Calculations on Pd2Pt2GeSi3 (Pm) with PBE yield an average distance from the Pd site to its 10 nearest neighbors of 2.712 Å. Calculations on HfZrTaO6 (P3m1) with MACE-MPA-0 (machine-learned potential) yield a softest optical mode frequency at q = 0 (negative if unstable) of 71.80 cm-1. With rev-vdW-DF2, we obtain for 2H-molybdenum ditelluride (under 1.5 GPa pressure) a ΔV/V of -3.479 %. With PBEsol, we obtain for zirconium titanate (Cmmm) a maximum first-shell bond length around titanium of 1.993 Å.